ωB97M-V//ωB97X-D3(BJ) run on gas-phase silylation RhCp(CO)2 + SiH4 → Rh(SiH3)(CO)2 + CpH (remark: not checked against measurements; a lower saddle may exist) finished: transition-state enthalpy at 298 K (relative to the separated reactants, singlet path, step 1 of 2) = 130.6 kJ/mol
PW6B95-D3(BJ)//ωB97X-D3(BJ) run on the gas-phase ligand exchange Ir(acac)(CO)2 + Al(CH3)2Cl → IrCl(CO)2 + Al(acac)(CH3)2, acac: acetylacetonate (remark: not checked against measurements) finished: transition-state enthalpy at 298 K (relative to the separated reactants, singlet path, step 1 of 2) = -45.7 kJ/mol
CCSD(T)//ωB97X-D3(BJ) run on protonolysis reaction MoO2Br2(g) + N2H4(g) → MoO2(NH2NH)Br(g) + HBr(g) (remark: the same calculation in ωB97M-V missed its lab check on activation energies; its basis overbinds saddles with such heavy atoms, so the barrier is probably too low) finished: transition-state enthalpy at 298 K (relative to the separated reactants, singlet path, step 2 of 2) = 2.6 kJ/mol
ωB97M-V//ωB97X-D3(BJ) run on the gas-phase reaction SiCl(CH3)3 + Si(CH3)(OSiH3)3 → Si(CH3)4 + SiCl(OSiH3)3, second reactant: a molecular model of a methyl; surface modeled: a low-k organosilicate (remark: not checked against measurements; another of the model's groups binds in the highest saddle, which may lie too low) finished: transition-state enthalpy at 298 K (relative to the separated reactants, singlet path, step 1 of 2) = 217.7 kJ/mol
ωB97M-V//ωB97X-D3(BJ) run on gas-phase ligand exchange Mo(CH2CHCH2)Cp(CO)2 + AlCl3 → Mo(CH2CHCH2)Cl(CO)2 + AlCpCl2 (remark: not checked against measurements) finished: transition-state enthalpy at 298 K (relative to the separated reactants, singlet path, step 1 of 2) = 30.5 kJ/mol
ωB97M-V//ωB97X-D3(BJ) run on formation of WH(BH2O)F4 from WOF4 and BH3 via gas-phase addition (remark: not checked against measurements) finished: transition-state enthalpy at 298 K (relative to the separated reactants, singlet path, step 2 of 2) = -5.7 kJ/mol
PW6B95-D3(BJ)//ωB97X-D3(BJ) run on metathesis reaction InCl3 + Al(C2H5)3 → In(C2H5)Cl2 + Al(C2H5)2Cl in the gas phase (remark: not checked against measurements; the saddle lies below the separated products; part of the path wasn't followed, so the barrier may be higher) finished: transition-state enthalpy at 298 K (relative to the separated reactants, singlet path) = -122.5 kJ/mol
PW6B95-D3(BJ)//ωB97X-D3(BJ) run on metathesis reaction MoO2Cl2 + AlH3 → MoH(O)2Cl + AlH2Cl in the gas phase (remark: not checked against measurements) finished: transition-state enthalpy at 298 K (relative to the separated reactants, singlet path, step 2 of 2) = -62.3 kJ/mol
CCSD(T)//ωB97X-D3(BJ) run on metathesis reaction MoF6 + AlCl3 → MoClF5 + AlCl2F in the gas phase (remark: not checked against measurements; its basis overbinds saddles with such heavy atoms, so the barrier is probably too low) finished: transition-state enthalpy at 298 K (relative to the separated reactants, singlet path, step 2 of 2) = -5.5 kJ/mol
PW6B95-D3(BJ)//ωB97X-D3(BJ) run on metathesis reaction NbCl5 + Al(C2H5)3 → Nb(C2H5)Cl4 + Al(C2H5)2Cl in the gas phase (remark: not checked against measurements) finished: transition-state enthalpy at 298 K (relative to the separated reactants, singlet path, step 2 of 2) = -83.0 kJ/mol
PW6B95-D3(BJ)//ωB97X-D3(BJ) run on the gas-phase addition MoO2I2 + BH3 → MoH(O)(BH2O)I2 (remark: not checked against measurements; one step's saddle wasn't found in DFT) finished: transition-state enthalpy at 298 K (relative to the separated reactants, singlet path, step 2 of 2) = -68.8 kJ/mol
ωB97M-V//ωB97X-D3(BJ) run on metathesis reaction WF6 + AlH3 → WHF5 + AlH2F in the gas phase (remark: not checked against measurements) finished: transition-state enthalpy at 298 K (relative to the separated reactants, singlet path, step 1 of 2) = 2.8 kJ/mol
PW6B95-D3(BJ)//ωB97X-D3(BJ) run on metathesis reaction RhCl(CO)2 + AlH3 → RhH(CO)2 + AlH2Cl in the gas phase (remark: not checked against measurements) finished: transition-state enthalpy at 298 K (relative to the separated reactants, singlet path, step 2 of 2) = -207.3 kJ/mol
PBE0-D3(BJ)//ωB97X-D3(BJ) run on gas-phase reaction CoCp(CO)2 + Si(CH3)(OSiH3)3 → Co(CH3)(CO)2 + Si(OSiH3)3(cyclo[CHCHCHCHCH]), second reactant: a molecular model of a methyl; surface modeled: a low-k organosilicate (remark: not checked against measurements) finished: transition-state enthalpy at 298 K (relative to the separated reactants, singlet path, step 2 of 2) = 252.1 kJ/mol
PBE0-D3(BJ)//ωB97X-D3(BJ) run on gas-phase oxidative addition Rh(MeCp) + Si2H6 → Rh(MeCp)(SiH3)2 (remark: the same calculation in ωB97M-V missed its lab check on activation energies) finished: transition-state enthalpy at 298 K (relative to the separated reactants, triplet path, step 2 of 2) = -153.5 kJ/mol
ωB97M-V//ωB97X-D3(BJ) run on gas-phase oxygen atom transfer (OAT) reaction of WOF4 with CO forming WF4 and CO2 (remark: this method missed its lab check on activation energies; part of the path wasn't followed, so the barrier may be higher; a far lower saddle may exist) finished: transition-state enthalpy at 298 K (relative to the separated reactants, singlet path) = 174.0 kJ/mol
r2SCAN-D4//ωB97X-D3(BJ) run on Co(CH2CHCH2)(CO)2 + H2 → CoH2(CH2CHCH2)(CO)2 (gas phase, oxidative addition) (remark: the same calculation in ωB97M-V missed its lab check on activation energies) finished: transition-state enthalpy at 298 K (relative to the separated reactants, singlet path, step 1 of 2) = -2.5 kJ/mol
ωB97M-V//ωB97X-D3(BJ) run on gas-phase reaction RuCp2 + SiH(OSiH3)3 → RuHCp + Si(OSiH3)3(cyclo[CHCHCHCHCH]), second reactant: a molecular model of a hydride; surface modeled: silica (remark: not checked against measurements) finished: transition-state enthalpy at 298 K (relative to the separated reactants, singlet path, step 2 of 2) = 203.1 kJ/mol
PBE0-D3(BJ)//ωB97X-D3(BJ) run on gas-phase reaction Al(CH3CH(CH3)O)(CH3)2 + SiH(OSiH3)3 → Al(Si(OSiH3)3)(CH3)2 + CH3CH(CH3)OH, second reactant: a molecular model of a hydride; surface modeled: silica (remark: not checked against measurements; another of the model's groups binds in the highest saddle, which may lie too low) finished: transition-state enthalpy at 298 K (relative to the separated reactants, singlet path, step 1 of 2) = 58.9 kJ/mol
PW6B95-D3(BJ)//ωB97X-D3(BJ) run on formation of Mo(BCl2O)ClF4 from MoOF4 and BCl3 via gas-phase addition (remark: not checked against measurements) finished: transition-state enthalpy at 298 K (relative to the separated reactants, singlet path, step 2 of 2) = 35.4 kJ/mol
PW6B95-D3(BJ)//ωB97X-D3(BJ) run on metathesis reaction Rh(CH2CHCH2)(CO)2 + BH3 → RhH(CO)2 + BH2CH2CHCH2 in the gas phase (remark: not checked against measurements) finished: transition-state enthalpy at 298 K (relative to the separated reactants, singlet path, step 2 of 2) = -23.8 kJ/mol
PW6B95-D3(BJ)//ωB97X-D3(BJ) (ωB97X-V for some structures) run on gas-phase reaction WCl5 + Si(NH2)4 → W(NHSi(NH2)3)Cl4 + HCl, second reactant: a molecular model of an amino group; surface modeled: silicon nitride (remark: not checked against measurements; another of the model's groups binds in the highest saddle, which may lie too low; a far lower saddle may exist; strong spin-orbit coupling is left out) finished: transition-state enthalpy at 298 K (relative to the separated reactants, doublet path, step 2 of 2) = -45.2 kJ/mol
ωB97M-V//ωB97X-D3(BJ) run on gas-phase ligand exchange Cu(iPr-amd) + SiH3N(CH3)2 → Cu(N(CH3)2) + SiH3N(C(CH3)(NCH(CH3)2))(CH(CH3)2), iPr-amd: N,N'-diisopropylacetamidinate (remark: not checked against measurements) finished: transition-state enthalpy at 298 K (relative to the separated reactants, singlet path, step 1 of 2) = -66.1 kJ/mol
PBE0-D3(BJ)//ωB97X-D3(BJ) run on the gas-phase ligand exchange Rh(CH2CHCH2)3 + AlI3 → Rh(CH2CHCH2)2I + Al(CH2CHCH2)I2 (remark: not checked against measurements) finished: transition-state enthalpy at 298 K (relative to the separated reactants, singlet path, step 1 of 2) = -47.2 kJ/mol
PBE0-D3(BJ)//ωB97X-D3(BJ) run on reaction Rh(CH2CHCH2)(CO)2(g) + SiH4(g) → Rh(SiH3)(CO)2(g) + CH3CHCH2(g) (remark: not checked against measurements) finished: transition-state enthalpy at 298 K (relative to the separated reactants, singlet path, step 1 of 2) = 19.2 kJ/mol
CCSD(T)//ωB97X-D3(BJ) run on metathesis reaction SiBr4 + AlH3 → SiHBr3 + AlH2Br in the gas phase (remark: not checked against measurements; its basis overbinds saddles with such heavy atoms, so the barrier is probably too low) finished: transition-state enthalpy at 298 K (relative to the separated reactants, singlet path, step 1 of 2) = 4.5 kJ/mol
r2SCAN-D4//ωB97X-D3(BJ) run on gas-phase oxidative addition Mo(CH2CHCH2)Cp(CO) + H2 → MoH2(CH2CHCH2)Cp(CO) (remark: the same calculation in ωB97M-V missed its lab check on activation energies) finished: transition-state enthalpy at 298 K (relative to the separated reactants, singlet path, step 2 of 2) = -89.1 kJ/mol
PW6B95-D3(BJ)//ωB97X-D3(BJ) run on the gas-phase protolysis Pt(CH3)3Cp + HCl → Pt(CH3)2CpCl + CH4 (remark: the same calculation in ωB97M-V missed its lab check on activation energies) finished: transition-state enthalpy at 298 K (relative to the separated reactants, singlet path, step 2 of 2) = 114.1 kJ/mol
PBE0-D3(BJ)//ωB97X-D3(BJ) run on the gas-phase ligand exchange Rh(acac)(cod) + BH3 → RhH(cod) + BH2OC(CH3)(CHC(CH3)(O)), acac: acetylacetonate, cod: 1,5-cyclooctadiene (remark: not checked against measurements; a lower saddle may exist) finished: transition-state enthalpy at 298 K (relative to the separated reactants, singlet path, step 2 of 2) = -16.1 kJ/mol
ωB97M-V//ωB97X-D3(BJ) run on gas-phase silylation IrCp(CO)2 + SiH4 → Ir(SiH3)(CO)2 + CpH (remark: not checked against measurements; a lower saddle may exist) finished: transition-state enthalpy at 298 K (relative to the separated reactants, singlet path, step 1 of 2) = 115.3 kJ/mol
PW6B95-D3(BJ)//ωB97X-D3(BJ) run on gas-phase ligand exchange Ru(dmpd)2 + AlH3 → RuH(dmpd) + AlH2(dmpd), dmpd: 2,4-dimethylpentadienyl (remark: not checked against measurements; one step's saddle wasn't found in DFT) finished: transition-state enthalpy at 298 K (relative to the separated reactants, singlet path, step 1 of 2) = 9.0 kJ/mol
r2SCAN-D4//ωB97X-D3(BJ) run on metathesis reaction TiCl4 + SiH2Cl2 → TiHCl3 + SiHCl3 in the gas phase (remark: not checked against measurements; part of the path wasn't followed, so the barrier may be higher) finished: transition-state enthalpy at 298 K (relative to the separated reactants, singlet path) = 104.1 kJ/mol